Computed values

1. the 180° domain wall on (110) in polar orthorhombic (Pca21) Hf0.5Zr0.5O2, with the tetragonal pattern reversed and the polar layers in register, cations ordered in planes that alternate along c: r²SCAN (remark: not checked against measurements) γ_DW 178.1 mJ/m², areal energy barrier for the whole domain wall to move by one step, oxygen not leaving its cation tetrahedron 584.5 mJ/m², change of P across the DW, with O remaining inside its cation tetrahedron 103.7 μC/cm2
2. the 180° domain wall on (010) in polar orthorhombic (Pca21) HfO2, with the tetragonal pattern reversed and the polar layers in register, which is locally Pbca, strained across the polar axis by +3% along a and 0% along b: r²SCAN (remark: not checked against measurements) γ_DW 28.1 mJ/m², barrier for the whole wall to move one step with oxygen crossing the cation plane 251.2 mJ/m², polarization change across the domain wall, with oxygen crossing the cation plane 148.5 μC/cm2
3. (100) 180° domain wall in orthorhombic Pca21 ZrO2, with the tetragonal pattern kept and the polar layers in register, strained across the polar axis by +3% along a and 0% along b: HSE06 on r2SCAN+rVV10 geometries (remark: not checked against measurements) γ_DW 144.1 mJ/m², areal energy barrier for the whole domain wall to move by one step, oxygen not leaving its cation tetrahedron 73.1 mJ/m²
4. wurtzite AlN, 180° domain wall, (10-10) wall plane, the zigzag inversion boundary IDB*, at +1% biaxial strain across the polar axis: GGA-PBEsol (remark: not checked against measurements) γ_DW 239.3 mJ/m², E_a for one-step motion of the whole domain wall, per unit area 438.9 mJ/m², ΔP between the adjacent domains 257.5 μC/cm2